1. VReTcP [I-4, no. 82]: GGA-PBE volume 13.5 Å^3/atom
2. Na$_{3}$FeOCl$_{4}$ [P2$_{1}$/m, no. 11]: r2SCAN+U volume 22.4 Å^3/atom
3. BeSiBN$_{3}$ [Cc, no. 9]: r²SCAN volume 7.5 Å^3/atom
4. Pd$_{5}$Cu$_{10}$Sn$_{3}$ [I4mm, no. 107]: r²SCAN volume 14.3 Å^3/atom